transition-state theory with Eckart tunneling on ωB97M-V//ωB97X-D3(BJ) gives the gas-phase ligand exchange SnCl2 + SiF4 → SnClF + SiClF3 (remark: not checked against measurements) a log10 of the per-collision reaction probability at 100 °C in the high-pressure limit of -12.6, a log10 of the per-collision reaction probability at 200 °C in the high-pressure limit of -11.0, a log10 of the per-collision reaction probability at 300 °C in the high-pressure limit of -9.9 and a log10 of the per-collision reaction probability at 400 °C in the high-pressure limit of -9.2.